hexagonal molybdenum monocarbide [P6̄m2, hexagonal], Si solute, rich limits from the elemental reference phases or the onset of spontaneous vacancy formation, neglecting secondary compound phases by RPBE on r2SCAN geometries (remark: not checked against measurements) -> Mo-rich equilibrium activation enthalpy of interstitial diffusion, with its most stable site as the zero of energy 3.99 eV, C-rich equilibrium activation enthalpy of interstitial diffusion, with its most stable site as the zero of energy 3.62 eV
orthorhombic titanium monosilicide [Pnma, orthorhombic], Be solute, rich limits from the elemental reference phases or the onset of spontaneous vacancy formation, neglecting secondary compound phases by RPBE on r2SCAN geometries (remark: not checked against measurements) -> Ti-rich equilibrium activation enthalpy of interstitial diffusion, with its most stable site as the zero of energy 4.75 eV, Si-rich equilibrium activation enthalpy of interstitial diffusion, with its most stable site as the zero of energy 3.27 eV